DFT results

Crystal & System & Functional & Remark & Ea from the adsorbed state [eV] & ETS − E(separated reactants) [eV] \\
\hline
α-cristobalite SiO2(101) with 4.9 single silanols per nm² & reaction BuSH → SBu* + H* (by S-H scission, opening one of the surface's Si-O bonds; BuSH = butanethiol), 1.63 nm² cell & rev-vdW-DF2//r2SCAN+rVV10 & r2SCAN+rVV10 missed its lab check on barriers & 1.76 & 1.11 \\